{"formula": "Se8 Ti1 Zr3", "sg": "Amm2", "xc": "r2SCAN", "remark": "doubtful", "electron effective mass [m_0]": 1.10}
{"formula": "Al1 In1 O3", "sg": "P63/mmc", "xc": "r2SCAN", "electron effective mass [m_0]": 0.29}
{"formula": "CaHfS3", "sg": "P3m1", "xc": "r2SCAN", "electron effective mass [m_0]": 0.95}
{"formula": "Ge1 N4 Si2", "sg": "Pm", "case": "(001) plane strained biaxially by +1.6%, remaining dimensions unchanged", "xc": "PBE", "electron effective mass [m_0]": 0.39}